## La4YSe5 in I4/m, (001) surface, 11.9 Å film
DFT (LDA) results
calculated band gap: 0.00 eV

## Sr3CaZn4O8 in Pm
rigid-ion Morse (force field) results
GH: 42.86 GPa
Hill-averaged Young's modulus: 111.4 GPa
ω_max(Γ) of the simulation cell: 762.4 cm⁻¹
E_mix (ref. SrZnO2 and CaZnO2, both Pnma): 11.22 meV/atom
VRH Poisson's ratio: 0.300
isotropic aggregate VP: 5.303 km/s

## InAl3As3Sb in Pm, substitutional Sn impurity at the Al site (next to 4 As), 1 in 12
DFT (PBEsol) results
substitutional energy: 1.42 eV

## Y3Ru3Zn8 in C2/m
DFT (PBEsol) results
electronic DOS in a window of about ±0.4 eV centered on the Fermi energy: 0.604 states/eV per atom

## Y3PTe2 in P-3m1
AM05 results
electronic DOS in a window of about ±0.2 eV centered on the Fermi energy: 0.453 states/eV per atom

## Zr3Pd2In in P4/mmm
MACE-MPA-0 (machine-learned potential) results
incompressibility: 112 GPa

## Sc4ZrRh5 in P4/mmm, (101) surface, 12.4 Å film
hybrid DFT (HSE06) results
calculated band gap: 0.00 eV

## BaRa3Te4 in Pm-3m
HSEsol+SOC results
calculated band gap: 2.00 eV